Computed values

Formula, Space group, Case, Theory, Remark, Result
wurtzite GaN, P63mc, "Ag on Ga's site, charge +1, spin 3/2, about C3v symmetry, nucleus: N with 3 Ga at 1.95 to 1.96 Å and 1 Ag at 2.14 Å, 2.14 Å from the atom with the most spin, mean of 4 alike", DD-PBE0 on HSE06 geometries, -, isotropic ¹⁴N hyperfine coupling a 7.32 MHz; axial ¹⁴N hyperfine coupling b (A∥ = a + 2b) 7.04 MHz; quadrupole coupling eQVzz/h of ¹⁴N 2.68 MHz; net spin on the atom (in its Voronoi cell) 0.493 electrons
CrF3(01-12) at its fivefold site, -, "reaction Cr(hfac)3* → Cr vacancy + Cr(hfac)3(g) at a top Cr atom (originally bonded to 5 F), 1.27 nm² supercell", r2SCAN+rVV10, not checked against measurements; a state may be metastable; crowded by its periodic images; includes a rearrangement of the surface, desorption energy of the etch product 3.38 eV
β-Si3N4(0001) with 6.0 NH2 and 6.0 NH per nm², -, "reaction N-H* + AlHMe2 → N-AlMe2* + H2 (first ligand exchange), 1.50 nm² cell", r2SCAN+rVV10, -, "highest occupied level of the slab (before the step, relative to vacuum) -4.24 eV; lowest unoccupied level of the slab (before the step, relative to vacuum) -0.54 eV; change in the cell's outward dipole (at the transition state, from the surface before the step) -0.54 e Å"
non-crystalline Ga2O3, -, "O atom (bonded to 3 Ga; 2.43 Å from the defect) at an O vacancy with one H 2.1 Å away (charge -1; as H on metal; the missing O was bonded to 3 Ga; the metals nearest to the vacant site are Ga at 1.4 Å, Ga at 1.6 Å, Ga at 2.2 Å, Ga at 3.2 Å and Ga at 3.6 Å)", HSE06 on r2SCAN geometries, such values missed their lab check; a learned potential made the glass; metals trap two of the electrons, quadrupole coupling C_Q of ¹⁷O 5.33 MHz
"S_Se adjacent to V_Se in the same Se plane, free-standing 2H-WSe2 single layer", -, -, dielectric-dependent range-separated hybrid r2SCAN, -, most stable charge with Fermi level in mid gap 0.00 e; highest stable charge 0.00 e; lowest stable charge -1 e
Ca-doped polar orthorhombic HfO2 (Pca2₁) with Ca on 6.25% of cation sites and charge-compensating vacancies on 3.12% of O sites, -, "(111)-oriented film at 0% epitaxial strain, biaxial, one Hf30Ca2O62 special quasirandom structure, uniform switching through the t-phase", HSE06 on r2SCAN+rVV10 geometries, not checked against measurements; the tetragonal structure is distorted, switching barrier 50.4 meV per formula unit
SiH4* dissociation into SiH3* and H* on the Si-terminated (112) surface of tetragonal MoSi2 with 4.8 preadsorbed Cl atoms per nm², -, supercell area of 1.24 nm², r2SCAN+rVV10//rev-vdW-DF2, "not checked against measurements; the surface itself rearranges; the layer rearranges into a higher form than its reference, and a lower one may exist", reaction energy (each species adsorbed separately) -0.45 eV
amorphous InGaO_x (In/Ga = 1/2), -, "O atom (bonded to 2 In and 2 Ga; to 2 In and 1 Ga without the defect; 3.58 Å from the defect) at interstitial H (charge -1; as a hydroxyl; nearest metals Ga at 2.4 Å, Ga at 2.5 Å, Ga at 2.7 Å, Ga at 2.8 Å and In at 3.2 Å)", r2SCAN meta-GGA, "not checked against measurements; a learned potential made the glass; it may ionize in a larger cell; metals trap two of the electrons, and in HSE06 such forms are almost never as stable as charge +1; without the cell's charged background, about 0.2 eV higher per unit of positive charge; with the core hole its sign may differ", initial-state O 1s binding-energy shift (relative to its element's mean in the defect-free film) -0.03 eV; initial-state O 1s binding-energy shift (relative to the same atom without the defect) 0.11 eV
amorphous GaZnO_x (Ga/Zn = 2/1), -, "Ga atom (bonded to 4 O; 3.51 Å from the defect) at an O vacancy with two H 3.4 and 5.8 Å away (charge +2; as one H on metal and a hydroxyl; the missing O was bonded to 2 Ga and 1 Zn; the metals nearest to the vacant site are Ga at 1.7 Å, Ga at 2.0 Å, Zn at 2.2 Å, Ga at 3.3 Å and Zn at 3.4 Å)", LAK on r2SCAN geometries, such values missed their lab check; a learned potential made the glass; includes a lasting rearrangement of the glass, quadrupole coupling C_Q of ⁷¹Ga -22.0 MHz
AlEt3 adsorbed on bare hexagonal La2O3(0001), -, "adsorbed without dissociation, 0.83/nm²", HSE06-D3//r2SCAN+rVV10, "not checked against measurements; counts from the monomer, though the vapour can be largely dimers", adsorption energy (negative if bound) -2.86 eV
an O vacancy near the interface of amorphous HfO2 on amorphous Al2O3, -, "4.1 Å into the amorphous Al2O3 from interface 1, at a site bonded to 3 Al", r2SCAN meta-GGA, one site in one model; a metastable level in HSE06; a nearby site is lower; a lower state of another sort isn't counted; not converged with the cell's size; a lower structure may be missing; the same calculation in HSE06 missed its lab check, transition level above valence band of amorphous HfO2 (+2/+1) 3.36 eV
O vacancy with added H near the interface of amorphous Al2O3 on β-Ga2O3(-201), -, "z = 1.4 Å into amorphous Al2O3, with z = 0 at interface 1", HSE06 hybrid DFT, one site in one model; not checked against measurements, binding energy (positive if bound) relative to a free H atom (charge +1 before and after) 3.91 eV; binding energy (positive if bound) relative to a free H atom (Fermi level at the CBM of β-Ga2O3) 3.22 eV
fluorine substituting for oxygen in amorphous indium gallium oxide with In:Ga = 1:5, -, -, DD-PBE0, a learned potential made the glass; not checked against measurements, "standard deviation over sites of the Fermi level, counted upwards from the conduction band minimum, at which the ion takes two electrons and parts into a neutral O vacancy and a distant ion (charge +1) 0.22 eV"
"thermal ALD of cobalt films on Co(0001) from CoCl2, with SiH4 as the second reactant", -, "doses: 10 Pa for 2 s then 100 Pa for 10 s, with 5 s purges", a mean-field microkinetic model on r2SCAN+rVV10//rev-vdW-DF2 (worse than guessing on published processes), "this model missed its lab check; growth may be false or begin too cold, as the functionals may put it too far downhill; some by-products' volatility is assumed; self-limited growth", net Co growth per cycle (200 °C) 26 atoms/nm²; net Co growth per cycle (300 °C) 24 atoms/nm²; net Co growth per cycle (400 °C) 25 atoms/nm²
amorphous InGaO_x (In/Ga = 1/1), -, "O atom (bonded to 2 In and 1 Ga at 1.83 to 2.13 Å), pristine structure from quench run 6", HSE06 on r2SCAN geometries, such values missed their lab check; a learned potential made the glass, quadrupole coupling C_Q of ¹⁷O 4.47 MHz
glassy ZnSnO3, -, "reaction Zn-O + H2O → Zn-OH + H-O of one molecule with one Zn-O bond, at one 2 Å bond of the attacked ZnO4 unit, selected for low transition-state energy, the leaving O bound to 2 Zn and 1 Sn at 97° and 125° from the bond", PBE0-D3(BJ) on r2SCAN+rVV10 geometries, "barely checked against measurements; a learned potential made the glass; other bonds change too; probably about 0.2 eV too low, to judge by coupled cluster on molecules; the search is unsure in glasses with a metal; includes the molecule's move from another atom, where it may react more easily", activation barrier (from the molecule's lowest state beside the bond) 0.51 eV